Calculated properties

Formula  Case  Method  Remark  Shortest Ru–Al bond length [Å]  Length of the longest ruthenium–aluminum bond [Å]  Shortest Ru–Ru bond length [Å]  Length of the longest ruthenium–ruthenium bond [Å]  Ru(surface)-Cl(adsorbate) bond distance [Å]
bare RuAl(110) surface  surface Ru atom (bonded to 6 Al and 4 Ru, and to Cl of the adsorbate; 0.1 Å above the adsorbate-free surface's top heavy atom) beside intact adsorbed SiH3Cl, adsorption density 1.00 nm⁻²  r²SCAN+rVV10  at best metastable, as a reacted form is lower  2.58  2.64  3.00  3.06  2.59